DFT results

glassy InGaZnO4, O atom (of a hydroxyl; neighbours Ga at 1.89 Å (which has 4 O), Ga at 1.89 Å (4 O); H at 1.005 Å; 1.0 Å from the defect) at interstitial H (charge +1; as a hydroxyl; nearest metals Ga at 2.4 Å, Zn at 2.6 Å, Ga at 2.6 Å, Ga at 3.1 Å and Zn at 3.1 Å) / HSE06 ΔSCF on r²SCAN geometries (remark: a learned potential made the glass; without the cell's charged background, about 0.2 eV higher per unit of positive charge) / O 1s core-level binding energy shift relative to the O average in the defect-free film: 2.41 eV